First-principles data

m-zirconium(IV) oxide, magnesium–vacancy complex (Mg_Zr–v_O), charge +1, spin 1/2, on the O site with 3 Zr at a mean 2.09 Å, about C1 symmetry, nucleus: Zr with 7 O at 2.03 to 2.27 Å, 2.21 Å from the atom with the most spin by HSE06 (remark: this charge is never the stable one; the isotropic part is numerically unsure by about 3 MHz; the isotropic part lacks core polarization) → ⁹¹Zr hyperfine interaction tensor eigenvalue closest to zero 8.59 MHz, ⁹¹Zr hyperfine interaction tensor eigenvalue of second-largest magnitude 9.02 MHz, ⁹¹Zr principal hyperfine coupling constant of largest magnitude 10.1 MHz
hafnium zirconate in No. 7, manganese-on-hafnium substitution (Mn_Hf), polar orthorhombic phase, Hf and Zr in alternate (001) planes, charge -1, spin 2, about C1 symmetry, nucleus: Zr with 7 O at 2.04 to 2.25 Å, 3.37 Å from the atom with the most spin by HSE06 (remark: hardly checked against measurements for such a metal; the isotropic part is numerically unsure by about 3 MHz; the isotropic part lacks core polarization) → ⁹¹Zr hyperfine interaction tensor eigenvalue closest to zero -1.32 MHz, ⁹¹Zr hyperfine interaction tensor eigenvalue of second-largest magnitude -1.49 MHz, ⁹¹Zr principal hyperfine coupling constant of largest magnitude -2.25 MHz
zircon-type ZrSiO4, aluminum–phosphorus complex (Al_Si–P_Si), charge +1, spin 1/2, about Cs symmetry, nucleus: Zr with 8 O at 2.12 to 2.34 Å, 2.34 Å from the atom with the most spin by HSE06 (remark: the isotropic part is numerically unsure by about 3 MHz; the isotropic part lacks core polarization) → ⁹¹Zr hyperfine interaction tensor eigenvalue closest to zero 6.92 MHz, ⁹¹Zr hyperfine interaction tensor eigenvalue of second-largest magnitude 7.21 MHz, ⁹¹Zr principal hyperfine coupling constant of largest magnitude 8.15 MHz